Crystal, Space group, Case, Functional, Result
Ti5Mo3C2N2, No. 5, +4.5% shear strain between [100] and [010], PET-MAD-S 1.6 (machine-learned potential), ΔE vs. the undeformed cell 8.223 meV/atom; τ 4.705 GPa
InGa7Se7S, No. 156, -, LDA, hole effective mass mh* harmonically averaged over directions 0.226 mₑ
Be2Pb2SSe3, P3m1, -, GLLB-SC, calculated bandgap energy 1.03 eV
BaSc2Te4O12, No. 2, -2.4% uniaxial strain along [100], LDA, calculated bandgap energy 3.44 eV
La3PbN2, I4/mmm, on the lattice of La3SnN2, M06-SX, DOS near EF (about ±0.2 eV) 0.301 states/eV per atom
Cu2Au3Ge, No. 65, -, r2SCAN, DOS near EF (about ±0.2 eV) 0.274 states/eV per atom
LaIr2Ga2, No. 139, -, r2SCAN, calculated bandgap energy 0.00 eV
B2 MgLa, Pm-3m, -, r2SCAN, C44 37.09 GPa; Poisson's ratio (Hill) 0.253